First-principles data

Task: estimate the PBEsol result for the lanthanum nickel zinc germanide La₂Ni₄Zn₃Ge₃ [#191] (+2.4% equibiaxial strain in (0001)).
Answer: density of states within about 0.4 eV of the Fermi level 0.584 states/eV per atom, energy relative to the unstrained cell 8.297 meV/atom and mean in-plane stress, positive in tension 3.439 GPa

Q: What does r2SCANh give for hexagonal Y₂O₃ [#164]?
A: The computed smallest direct gap is 6.135 eV.
When Y2O3 (cubic, Ia-3) is measured, the band gap is 5.6 eV.

Task: estimate the rev-vdW-DF2 result for the lithium carbide LiC₁₂ [#191].
Answer: lattice constant a 4.295 Å, lattice constant c 6.937 Å, density 2.264 g/cm³ and mean distance to the nearest neighbour 1.502 Å
In experiments on it, a = 4.288, c = 7.065 Å (second-stage graphite intercalation compound).

Q: What does rev-vdW-DF2 give for BVO4 [Cmmm]?
A: The formation energy is -1.92 eV/atom.

Task: estimate the MACE-MPA-0 (machine-learned potential) result for Ga₄Al₂N₃P₃ [#8] (-4.5% equibiaxial strain in (100)).
Answer: energy relative to the unstrained cell 27.18 meV/atom and mean in-plane stress, positive in tension -6.320 GPa

Q: What does PBE give for the barium tantalum oxide BaTaO₃ [#221]?
A: The volume is 14.1 Å³/atom.

Q: What does PBE give for Si5Sn [R32]?
A: The density of states within about 0.2 eV of the Fermi level is 0.390 states/eV per atom.

Q: What does LAK give for the hafnium zirconium carbide Hf₂ZrC₃ [#164] (remark: doubtful: it includes the strain energy of another functional's geometry)?
A: The formation energy is -1.04 eV/atom.

Q: What does PBE+U give for cubic perovskite KNiF₃ [#221] (+2.4% uniaxial deformation along [110], cell otherwise fixed)?
A: The largest spin moment on one atom is 1.823 μB.
In experiments on unstrained KNiF3 (perovskite, Pm-3m), the ordered moment is 2.2 μB (for Ni).

Task: estimate the r2SCAN result for cubic CoSe2 [Pa-3].
Answer: density of states within about 0.4 eV of the Fermi level 0.746 states/eV per atom

Task: estimate the PBEsol result for the yttrium boride YB₆ [#221].
Answer: lattice constant a 4.076 Å, density 3.772 g/cm³ and mean distance to the nearest neighbour 1.816 Å
In experiments on YB6 (Pm-3m), a = 4.08 Å (CaB6 type) and the density is 3.71 g/cm³ (nominal MB6, borothermal reduction, pycnometry).

Q: What does PBEsol give for Li3N [P6/mmm] (-1% biaxial strain in the (0001) plane)?
A: The energy relative to the unstrained cell is 1.145 meV/atom and the mean in-plane stress, positive in tension is -1.658 GPa.